First-principles data

formula & symmetry & case & experimental value & method & remark & result \\
\hline
CsCl-type TiRu & - & lanthanum at the titanium position, x_La = 6.25% & - & r²SCAN+SOC & - & average DOS within approximately ±0.4 eV of the Fermi level 0.339 states/eV per atom \\
ordered Ba1.5Sr0.5SH2 & Cm & - & - & r2SCAN meta-GGA & - & heat of formation -1.33 eV per atom \\
NiPtBi2O8 & P2/m & - & - & r2SCAN meta-GGA & - & a-axis lattice constant 4.661 Å; b lattice parameter 6.610 Å; c-axis length 4.700 Å \\
Ta2SnSe4 & Imm2 & - & - & DFT (PBEsol) & - & heat of formation -0.73 eV per atom \\
cadmium(II) oxide(001) surface & Pm-3n & 11.4 Å thick layer & CdO (Fm-3m): mean surface energy 0.5 J/m² (rough surface enthalpy from heat of dissolution of powder, heat of solution calorimetry) & DFT (PBEsol) & - & surface energy per unit area 0.85 J/m² \\
NiCu2In & P4/mmm & neutral Cu-on-Ni antisite, 32-atom cell, from the pure elements & - & r2SCAN meta-GGA & - & formation energy 0.22 eV \\
Ca4 Se5 Y1 & I4/m & - & - & r2SCAN meta-GGA & - & a-axis lattice constant 9.305 Å; c-axis length 5.873 Å \\
ordered HfS0.5Se1.5 & P21/m & - & - & MACE-MPA-0+D3(BJ) (machine-learned potential) & without LO-TO splitting & highest optical phonon frequency at Γ 295 cm-1 \\
Sc3CoAl3Sn2 & P31m & neutral Al vacancy, 27-atom cell & - & DFT (PBEsol) & - & average DOS within approximately ±0.4 eV of the Fermi level 0.447 states/eV per atom \\
C3 Hf3 N1 Zr1 & Cm & neutral carbon monovacancy (site 3 of 6), 48-atom supercell, referenced to the pure elements & - & DFT (PBEsol) & doubtful: it relaxed to a cell whose proportions differ from the given one's by over 8% & formation energy 1.58 eV \\
B3 C1 V3(001) surface & Cmcm & 7.4 Å thick layer & - & r²SCAN-L & - & vacuum work function 4.45 eV \\
La3CdO4 & Pm-3m & P substituting for O (next to 6 La), 25% P & - & HSE06 hybrid DFT & - & average DOS within approximately ±0.4 eV of the Fermi level 0.296 states/eV per atom \\
NaAgC2 & P4/mmm & - & - & RS-DDH & - & calculated width of the largest electronic gap close to EF 2.545 eV; calculated E_gap (HOMO-LUMO) 2.545 eV \\
Sr3ScCrO6 & R-3c & Ba substituting for Sr, 8.33% Ba & - & PBEsol+DMFT & not the ground state & maximum PM-phase persistent d-shell moment 2.884 μB; largest equal-time local magnetic moment of any d shell 3.039 μB \\
B1 Fe6 Ta2 & Fm-3m & neutral boron monovacancy, 36 atoms per supercell & - & DFT (PBEsol) & doubtful & net spin magnetization integrated over the cell 10.11 μB \\
Hf2ZnSi & P21/m & (110) surface, 8.9 Å film & - & BEEF-vdW & - & average DOS within approximately ±0.2 eV of the Fermi level 0.745 states/eV per atom \\
NbMoSi2C4 & P3m1 & In substituting for Mo, 1 in 4 & - & r2SCAN meta-GGA & - & a-axis lattice constant 3.190 Å; c-axis length 11.07 Å; doped-site bond distance d_avg, averaged over the 4 nearest neighbours 2.217 Å; change in cell volume per atom 1.715 % \\
HfPd4Zn5 & P4/mmm & (110) surface, 8.7 Å film & - & r2SCAN meta-GGA & - & average DOS within approximately ±0.2 eV of the Fermi level 0.485 states/eV per atom \\
C3 Cl4 Se2 & P21/m & - & - & HSE06+D3(BJ) & - & calculated width of the largest electronic gap close to EF 2.532 eV; calculated E_gap (HOMO-LUMO) 2.532 eV \\
Nb2WCo9 & P4/mmm & Ta substituting for Nb, 1 in 8 & - & r²SCAN+SOC & doubtful: it includes the strain energy of another functional's geometry & substitution energy -0.32 eV \\
RbTlIn2ICl3 & Pm & - & - & HSE06 hybrid DFT & - & transverse wave speed cT in a polycrystalline solid 0.878 km s⁻¹; Debye temperature from elastic constants 86.59 K \\
Mg2Cd2ZnS5 & Cm & - & - & DFT (PBEsol) & - & VRH shear modulus G 20.04 GPa; aggregate Young's modulus Y (VRH) 54.31 GPa; isotropic Poisson ratio (VRH) 0.355; polycrystalline longitudinal elastic wave velocity vl 4.933 km s⁻¹; transverse wave speed cT in a polycrystalline solid 2.340 km s⁻¹ \\
Co5 Ta6 W1 & Immm & - & - & r2SCAN meta-GGA & not the ground state; doubtful: it includes the strain energy of another functional's geometry & heat of formation -0.16 eV per atom \\
Ag3 Mg2 Sc3 & P-1 & neutral antisite magnesium on the silver sublattice (8-fold site), 32-atom supercell, referenced to the pure elements & - & rMS-RPBEl & doubtful: it includes the strain energy of another functional's geometry & formation energy 0.76 eV \\
MoIr3 & P63/mmc & - & - & vdW-DF3-opt1 & - & average DOS within approximately ±0.4 eV of the Fermi level 0.650 states/eV per atom \\
As1 I6 Mn1 Tl1(11-20) surface & P312 & 11.0 Å thick layer & - & HSE06 hybrid DFT & - & ionisation energy 6.36 eV \\
Ti2PtAl3 & Cmmm & - & - & r2SCAN meta-GGA & - & a-axis lattice constant 3.810 Å; b lattice parameter 12.05 Å; c-axis length 4.010 Å; ρ_calc 6.704 g/cm³; average nearest-neighbor distance 2.744 Å; minimum distance between any two atoms 2.727 Å \\
Ag4 Al5 & P-1 & - & - & r2SCAN meta-GGA & - & average DOS within approximately ±0.4 eV of the Fermi level 0.311 states/eV per atom \\
2H-CuAlO2 & P63/mmc & Te substituting for Cu, 1 in 8 & - & WC & doubtful: it includes the strain energy of another functional's geometry & substitution energy 0.34 eV \\
CrCo2Ge Heusler alloy & - & - & - & PBEsol+DMFT & - & maximum PM-phase persistent d-shell moment 2.913 μB; largest equal-time local magnetic moment of any d shell 3.278 μB \\
PdSn4 & C2/m & Au substituting for Pd, 1 in 6 & - & rev-vdW-DF2 & - & average DOS within approximately ±0.4 eV of the Fermi level 0.442 states/eV per atom \\
ordered WS0.25Te1.75 & Pm & neutral antisite sulfur on the tellurium sublattice (site 5 of 7), 24 atoms per supercell & - & r²SCAN0 & - & calculated width of the largest electronic gap close to EF 1.846 eV; calculated E_gap (HOMO-LUMO) 1.846 eV \\